According to r²SCAN, W2Sn2S4Te3Se [P3m1] has a density of states within about 0.4 eV of the Fermi energy of 0.320 states/eV per atom.
At the r²SCAN level, Si_{Ir} in IrZr2 [I4/mcm] (1 in 8) shows a density of states within about 0.4 eV of the Fermi energy of 1.079 states/eV per atom.